* Ge3SSeTe (P3m1): PET-MAD-S 1.6 (machine-learned potential) (remark: doubtful: it relaxed to a cell whose proportions differ from the given one's by over 8%; without LO-TO splitting) highest zone-center phonon frequency 245 cm⁻¹
* VSiC2 (P63mc), -1.5% uniaxial strain along [1-100]: DFT-PBEsol volume 11 Å³ per atom
* TiMoN2 (P63/mmc), at 16 GPa: DFT-PBEsol lowest optical phonon at the zone centre (negative if imaginary) 143.5 cm⁻¹
* TiPtSi (F-43m), on the lattice of TiNiSi: GW (G0W0@PBE) calculated band gap 1.4 eV